Calculated properties

Calculations on an interface-adjacent O vacancy in the SiO2/4H-SiC(11-20) heterostructure (4.0 Å into the amorphous SiO2 from interface 2, at a site bonded to 2 Si) with DFT-r2SCAN (remark: one site in one model; not converged with the cell's size; the same calculation in HSE06 missed its lab check) yield a transition level above valence band of 4H-SiC (+2/0) of 0.28 eV.